Calculated properties

formula & symmetry & case & functional & remark & result \\
\hline
B2 NiGa & Pm-3m & - & DFT-r2SCAN & without LO-TO splitting & highest phonon wavenumber at q = 0 (without LO–TO splitting) 214 cm⁻¹ \\
vacancy-ordered double perovskite Cs$_2$SnCl$_6$ & - & biaxial ε$_∥$ = +2.4%, (001) plane & DFT-PBEsol & - & total energy per atom referenced to zero strain 1.779 meV atom⁻¹; avg. in-plane stress (+ = tension) 0.362 GPa \\